Calculated properties

Sc-doped SrHfO3 perovskite with 1 Sc on Hf sites and 1 interstitial hydrogen per 8 f.u., most stable configuration found, fully relaxed, P1 symmetry, pseudocubic a ≤ b ≤ c; DFT-PBEsol (remark: not checked against measurements; includes local shifts around the defects); mean polar displacement of Hf along a: 0.007 Å; mean polar displacement of Hf along b: 0.003 Å; mean polar displacement of Hf along c: 0.015 Å; ionic polarization from formal charges: 2.2 μC/cm²